Simulation summary

C2GaMgV4 (space group No. 187) by r²SCAN+D3(BJ)-ATM → volume 12.3 A^3/atom
N4NbZr4 (1 0 0) surface (space group No. 87), 14.1 Å film by vdW-DF3-opt1 → mean density of states in a window of roughly ±0.2 eV centred on EF 0.437 states/eV per atom